{"formula": "Ag2Al2SeS3", "sg": "C2", "xc": "DFT (PBEsol)", "remark": "without LO-TO splitting", "maximum zone-center phonon frequency (no LO-TO splitting) [cm⁻¹]": 431}